First-principles data

formula & symmetry & case & method & remark & formation energy relative to that of interstitial N next to a vacancy of Al, vacancy on the 2e Al site whose nearest neighbor is Au at 2.61 Å [eV] \\
\hline
AuAl & P2₁/m, monoclinic & N at a vacancy of Au near Au on Al's site, replacing one 2e Al atom whose nearest neighbor is Au at 2.61 Å, cell with β = 92° & PBEsol & not checked against measurements; may depend on the cell's size & -1.15 \\